DFT results

| Compound | Space group | Case | Functional | Remark | Result |
|---|---|---|---|---|---|
| Ga4N3As | Cm | - | vdW-DF3-opt2 | - | near-Fermi-level density of states (DOS, window half-width ≈ 0.4 eV) 0.073 states/eV per atom |
| Y2O2Se | P-3m1 | - | EV93 | - | theoretical band-gap energy 2.67 eV |
| MgZnSi2As4 | Pc | - | PBEsol+D3(BJ) | - | V/N 22.2 Å³ per atom |
| Sr5MgS6 | C2/m | +2.4% [010] uniaxial strain, lateral dimensions fixed | r²SCAN | without LO-TO splitting | highest Γ-point phonon frequency 259 1/cm |
| K2NiF4-type Rb2MgF4 | I4/mmm | uniaxial [100] strain of +2% | MACE-MPA-0 (machine-learned potential) | - | softest optical mode frequency at q = 0 (negative if unstable) 74.35 1/cm |
| Cu2GeS3 | Imm2 | +2.4% uniaxial strain along [001] | CHGNet 0.3.0 (machine-learned potential) | - | V/N 18.8 Å³ per atom |
| Hg2Cd2Se3Te | Pm | - | r²SCAN | - | softest optical mode frequency at q = 0 (negative if unstable) 18.01 1/cm |
| ZrIr2SSe5 | Cm | - | rVV10 | - | ΔH_f -0.61 eV/atom |